We ran MACE-MPA-0 (machine-learned potential) on Mg₂Cd₂S₂TeSe [Pm] and found that its volume per atom is 28.4 Å3/atom.